Calculated properties

formula; symmetry; system; functional; atomic spin population (Voronoi partitioning) [electrons]
β-Si3N4; P63/m; interstitial Fe, charge 0, spin 1, about S6 symmetry, nucleus: Si with 4 N at 1.73 to 1.74 Å, 3.46 Å from the atom with the most spin, mean of 6 alike; DD-PBE0 on HSE06 geometries; -0.004
baddeleyite-type hafnium dioxide; -; tungsten incorporated on the hafnium sublattice, charge -1, spin 3/2, about C1 symmetry, nucleus: Hf with 7 O at 2.05 to 2.26 Å, 3.37 Å from the atom with the most spin; r²SCAN on HSE06 geometries; 0.008